Task: estimate the r2SCAN+U result for NiCu3O4 (P-1).
Answer: theoretical density 6.45 g/cm^3 and energy above the convex hull of competing phases 26 meV atom⁻¹

Q: What does DFT (r2SCAN) give for the (010) surface of Hf3Ta2InGaSi (P21/m)?
A: The work function φ is 3.7 eV.